We ran r2SCAN+rVV10 on a single Ag atom adsorbed on clean WC(0001) with W as the outermost layer (remark: this method missed its lab check on metal adatoms) and found that its ΔE_ads from the free atom (negative = exothermic) is -3.107 eV.
When Co(tmeda)Cl adsorbed on Co/Si-terminated CoSi2(110) (tmeda: tetramethylethylenediamine) is calculated with rev-vdW-DF2 (remark: some starts fell apart, so it may be short-lived), the Bader net charge Q_ads is -0.09 e, the work function shift on adsorption at 1 adsorbate per 1.62 nm² is -1.23 eV and the ω_max of the adsorbate (harmonic) is 3066 cm^-1.
We ran harmonic transition-state theory on RPBE//rev-vdW-DF2 on MoO2Cl2* dissociation into MoOCl2* and O* on the Si-terminated (112) surface of tetragonal MoSi2 with 4.8 preadsorbed Cl atoms per nm² (slab cell with a surface area of 1.24 nm²) (remark: the saddle has no imaginary mode on a rigid slab; the surface itself rearranges; the layer rearranges into a higher form than its reference, and a lower one may exist; may be too fast, as any rise to the separated fragments isn't counted) and found that its log10 of the reactive sticking coefficient at 300 °C, neglecting site blocking by the layer is -12.6.
We ran rev-vdW-DF2//r2SCAN+rVV10 on Si(OEt)4 adsorbed on hydroxylated β-Ga2O3(010), with 5.8 terminal OH and 5.8 bridging OH per nm² (adsorbed without dissociation, 0.73/nm²) (remark: not checked against measurements) and found that its E_ad (negative values indicate attraction to the surface) is -0.91 eV.
When an O vacancy with added NH near the interface of orthorhombic Hf0.5Zr0.5O2(100) on amorphous SiO2 (0.3 Å into the orthorhombic Hf0.5Zr0.5O2 from interface 1) is calculated with HSE06 (remark: one site in one model; this method missed its lab check), the defect charge transition energy (0/-1) above the valence band edge of orthorhombic Hf0.5Zr0.5O2 is 5.41 eV.
When an ordered monolayer of the alcohol C10H5F17O (R-OH → RO* + ½ H2, R = 1H,1H,2H,2H-perfluorodecyl) on bare Ir(111) (2.24 molecules per nm², 1 per cell) is calculated with rev-vdW-DF2 (remark: this kind of calculation missed its lab check), the d_SAM (top uncoated-surface atom to top adsorbate atom, excl. H) is 9.9 Å.
When an O atom (bonded to 2 In, 1 Ga and 1 Zn; 3.14 Å from the defect) at interstitial H (charge -1; as a hydroxyl; nearest metals Zn at 2.3 Å, In at 2.6 Å, In at 2.6 Å, Zn at 2.9 Å and In at 3.0 Å) in amorphous oxide with a metal composition of In:Ga:Zn = 4:1:1 is calculated with r²SCAN (remark: not checked against measurements; a learned potential made the glass; it may ionize in a larger cell; metals trap two of the electrons, and in HSE06 such forms are almost never as stable as charge +1; without the cell's charged background, about 0.2 eV higher per unit of positive charge; with the core hole its sign may differ), the initial-state O 1s core-level shift (CLS) from the mean O binding energy in the defect-free film is 0.61 eV and the O 1s binding energy shift in the initial-state approximation, relative to the same atom without the defect is -0.03 eV.
We ran rev-vdW-DF2//r2SCAN+rVV10 on the ligand transfer F* + AlCl(CH3)2 → Cl* + AlF(CH3)2, which hands Cl to a top Zr atom (originally bonded to 5 F and 3 O; already with 1 Cl in place of as many F) on ZrO2(-111) (monoclinic, fluorinated surface, 18.0 F/nm²) (1.33 nm² slab cell) (remark: r2SCAN+rVV10 missed its lab check on barriers; a lower path may exist; a more strongly bound state lies off this path; the ligand ends on another atom; the starting surface has a lower form; the surface is metastable, as it has a lower form) and found that its effective barrier including desorption, defined as the largest rise from any state to a later state is 1.27 eV.
When thermal ALD of CoSi on Co/Si-terminated CoSi(100) from Co(iPr-dad)2, then SiCl4, then H2 (doses: 10 Pa for 2 s then 100 Pa for 10 s then 100 Pa for 10 s, with 5 s purges, iPr-dad: 1,4-diisopropyl-1,4-diazabutadiene) is calculated with a mean-field microkinetic model on optB88-vdW//rev-vdW-DF2 (worse than guessing on published processes) (remark: this model missed its lab check; the model has no sink for the precursor's carbon, so any that stays limits growth; self-limited growth; the deposit may be partly another silicide or the metal), the net Co gain per ALD cycle at a substrate temperature of 400 °C is 1.4 atoms/nm² and the net Si gain per ALD cycle at a substrate temperature of 400 °C is 1.1 atoms/nm².
We ran PBEsol on HSE06 geometries on the C-Ti pair (CN–TiAl) in AlN (charge +1, spin 1/2, about C3v symmetry, nucleus: Ti with 3 N at 1.92 Å and 1 C at 1.97 Å, part of the defect, 1.97 Å from the atom with the most spin) and found that its Voronoi atomic spin population ρ is 0.177 electrons.
We ran RPBE//rev-vdW-DF2 on the reaction Ru(C2H5)Cp(CO)2* + O* → Ru(C2H4)Cp(CO)2* + OH* on Ru(0001) precovered with 7.5 O per nm² (1.59 nm² cell) (remark: an adsorbed state may be short-lived) and found that its ΔE‡ from the separately adsorbed reactants is 2.30 eV.
When the transition state of the gas-phase abstraction Rh(C2H4)2(acac) + Br → Rh(CH3C(O)CHC(CH2)O)(C2H4)2 + HBr (doublet path; acac: acetylacetonate) is calculated with ωB97X-D3(BJ), the C-H distance (breaking bond) is 1.51 Å, the MBO(C–H) for the breaking bond is 0.33, the distance between the Br and H atoms of the bond being made is 1.55 Å and the Mayer's bond order for the nascent bromine-hydrogen bond is 0.70.
We ran HISS on V_O near the interface of orthorhombic Hf0.5Zr0.5O2 with its (100) face on amorphous Al2O3 (a-Al2O3 side, 0.1 Å from interface 2, local coordination 2 Al + 1 Hf + 1 Zr) (remark: one site in one model; shallow levels aren't counted; a lower structure may be missing; a broken-symmetry spin state) and found that its thermodynamically stable charge state at E_F = E_VBM of orthorhombic Hf0.5Zr0.5O2 is 2 e and its equilibrium defect charge state for E_F at the orthorhombic Hf0.5Zr0.5O2 CBM is -2 e.
When the reaction AlCH3(g) + H* → AlH(CH3)* (insertion in a surface bond) at a surface Si atom on 4H-SiC(11-20) with an adlayer of H (A_cell = 1.07 nm²) is calculated with transition-state theory on r2SCAN+rVV10 (remark: not checked against measurements), the log10(r/s⁻¹) per free site from the gas at 1 Torr and 1100 °C is 0.7, the log10(r/s⁻¹) per free site from the gas at 1 Torr and 1350 °C is 1.1, the log10(r/s⁻¹) per free site from the gas at 1 Torr and 1600 °C is 1.5 and the lg(k/s⁻¹) for passage over the barrier from the adsorbed state at 1100 °C is 8.3.
We ran transition-state theory on r2SCAN+rVV10 on the reaction O-H* + WF6 → O-WF5* + HF (first ligand exchange) on β-Si3N4(0001) terminated with 6.0 OH and 6.0 NH groups per nm² (A_cell = 1.50 nm²) (remark: this method missed its lab check on barriers; a lower path may exist; other bonds change too) and found that its lg(k/s⁻¹) for passage over the barrier from the adsorbed state at 100 °C is -1.1, its lg(k/s⁻¹) for passage over the barrier from the adsorbed state at 200 °C is 1.9, its lg(k/s⁻¹) for passage over the barrier from the adsorbed state at 300 °C is 3.8 and its lg(k/s⁻¹) for passage over the barrier from the adsorbed state at 400 °C is 5.2.
When the band of the bend of OH bonded to Si (mixed with the wag of CH2 bonded to C and N; the higher in wavenumber of 2 such; one mode per cell) at the reacting site after the step O-H* + SiMe3(NC4H8) → O-SiMe2(NC4H8)* + CH4 on (101) surface of α-cristobalite SiO2 with 4.9 Q³ silanols/nm² (1.6 nm² per periodic cell) is calculated with r2SCAN+rVV10 (remark: the product may have lower forms), the contribution of the assigned motion to the band is 63 %.
We ran r2SCAN on HSE06 geometries on Cd on C's site in C in Fd-3m (charge -1, spin 1/2, about C3v symmetry, nucleus: C with 4 C at 1.49 to 1.56 Å, 1.49 Å from the atom with the most spin, mean of 3 alike) (remark: in a test radical the isotropic part was over 25% off the all-electron value) and found that its isotropic HFCC for ¹³C is -18.7 MHz and its b(¹³C) (where A∥ = a + 2b) is 1.08 MHz.
When aqueous OH⁻ etching of the Si–Si bond in Si(NH2)3-SiH3, a cluster model of Si-rich nitride (plus 3 explicit H2O, etchant conc. 1 M, proceeding associatively) is calculated with LC-ωPBE-D3(BJ)/SMD//B3LYP-D4 (remark: this method missed its lab check), the Gibbs free energy of the reactant complex relative to the separated reactants at 25 °C is 35.4 kJ mol⁻¹, the relative Gibbs energy of TS1 (Si-O formation, 25 °C, separated reactants taken as zero) is 65.6 kJ mol⁻¹, the G(first intermediate, adduct) − G(separated reactants) at 25 °C is 34.3 kJ mol⁻¹, the free energy of the Si–Si cleavage transition state TS2 at 25 °C relative to the reactants at infinite separation is 46.3 kJ mol⁻¹, the ΔG(separated reactants → Int2) at 25 °C, with the bond cleaved and a new substituent on the central atom is 1.3 kJ mol⁻¹ and the free energy of the H-transfer transition state TS3 relative to the isolated reactants at 25 °C is 7.1 kJ mol⁻¹.
We ran rev-vdW-DF2//r2SCAN+rVV10 on the reaction Sn* + F* + SiI4(g) → SnI* + SiFI3(g) at a top Sn atom (originally bonded to 5 O and 1 F) on fluorinated rutile SnO2(110), with 9.3 F per nm² (1.29 nm² cell) (remark: not checked against measurements; sensitive to the slab's thickness) and found that its ΔE_rxn for the ligand-uptake step is -1.01 eV.
We ran r2SCAN+rVV10 + SOC on Si on S's site in free-standing monolayer 1T-ZrS2 (remark: depends on the cell's size; such values missed their lab check) and found that its (+1/0) CTL above the VBM is 1.32 eV, its (+1/0) CTL below the CBM is 0.17 eV and its (+1/0) charge transition level relative to the vacuum level is -5.44 eV.
We ran rev-vdW-DF2 on AlH2(CH2CHCH2)* → AlH2* + CH2CHCH2* on Al-terminated NiAl(100) (remark: this method puts whole depositions too far uphill) and found that its surface reaction energy ΔE, each adsorbate in its own cell is -0.49 eV.
When Nb on Hf's site next to Sr on Hf's site in monoclinic HfO2 in P21/c (in its lowest form at each charge) is calculated with DD-r2SCAN (remark: the pair may not be bound; the supercell may bias an open shell's anisotropy; not checked against measurements), the lowest principal value of the defect elastic dipole, q = -3, Fermi energy at the valence-band maximum (expansion positive) is 17.5 eV, the middle principal elastic dipole moment at charge -3, Fermi level at VBM (sign convention: positive expands the crystal) is 21.4 eV and the P_1 in the -3 charge state for E_F = E_v (elastic dipole principal values ordered P_1 ≥ P_2 ≥ P_3, positive for dilatation of the crystal) is 34.1 eV.
We ran r2SCAN on rescaled PBEsol geometries on an unsupported (111) film with a thickness of 1.13 nm, made of Pt in Fm-3m (5 layers of atoms, upper face decorated with ordered oxygen adatoms at an areal density of 7.5 nm⁻²) (remark: not checked against measurements) and found that its energy of adsorption per oxygen atom from 1/2 O2, negative when bound, neglecting zero-point vibrations is -1.06 eV.
We ran r²SCAN on Ti on Ga's site with added H near the interface of amorphous Al2O3 on β-Ga2O3(-201) (site 2.3 Å deep in the β-Ga2O3 layer from interface 1) (remark: one site in one model; its depth differs with its charge; not checked against measurements) and found that its ε(+2/+1) − E_VBM(β-Ga2O3) is 2.85 eV.